Simulation summary

compound	symmetry	method	result
YbNiAl2	Cmcm	DFT-r2SCAN	n(Yb 5d) per atom summed over filled states 2.1; occupied Yb 5d band center relative to the Fermi level -2.99 eV; n(Yb 4f) per atom summed over filled states 13.6; occupied Yb 4f band center relative to the Fermi level -0.63 eV; n(Ni 3d) per atom summed over filled states 8.9; occupied Ni 3d band center relative to the Fermi level -2.16 eV
barium hydroxybromide	Pnma	DFT-r2SCAN	n(Ba 5p) per atom summed over filled states 5.9; centre of gravity of the occupied Ba 5p states with respect to the top of the valence band -10.33 eV; n(O 2p) per atom summed over filled states 5.3; centre of gravity of the occupied O 2p states with respect to the top of the valence band -1.58 eV; n(H 1s) per atom summed over filled states 0.3; centre of gravity of the occupied H 1s states with respect to the top of the valence band -4.32 eV